{"formula": "InGaNSb", "sg": "Pmn2_1", "case": "(100) slab, film thickness 9.6 Å", "xc": "DFT-HSE06", "theoretical smallest direct gap [eV]": 1.069}
{"formula": "Fe2Co2Pd3Ni", "sg": "P2/m", "case": "substitutional lead on the palladium site (Pb_Pd) (next to 4 Co, 4 Fe and 4 Pd), sublattice concentration 1/12", "xc": "DFT-PBEsol", "electronic density of states near the Fermi level (within about 0.4 eV) [states/eV per atom]": 0.973, "spin polarization ratio near the Fermi energy [%]": -66.57, "net μ_spin per cell [Bohr magnetons]": 43.04, "maximum site-projected spin moment [Bohr magnetons]": 2.898}
{"formula": "LiCdPSe4", "sg": "I-4", "case": "(100) slab, film thickness 15.4 Å", "xc": "DFT-HSE06", "ionization potential (IP) [eV]": 6.50}
{"formula": "SnPt2Se6", "sg": "P-31m", "case": "2D form, 1-layer slab", "xc": "HSE06+D3", "theoretical smallest direct gap [eV]": 2.498, "hole effective mass (harmonic mean over directions) [m₀]": 0.514}
{"formula": "Cu2NbVO6", "sg": "R3", "xc": "AM05", "remark": "doubtful", "hole effective mass (harmonic mean over directions) [m₀]": 2.966}
{"formula": "RuCo2Al", "sg": "Fm-3m", "case": "(110) slab, film thickness 6.1 Å", "xc": "DFT-r2SCAN", "net spin moment [μB per atom]": 1.22}
{"formula": "Fr2KYBr6", "sg": "Fm-3m", "xc": "SG4", "CBM effective mass [m₀]": 0.35}
{"formula": "Na5AuBr3Cl", "sg": "Cm", "xc": "DFT-HSE06", "volume per atom [A^3/atom]": 26.3}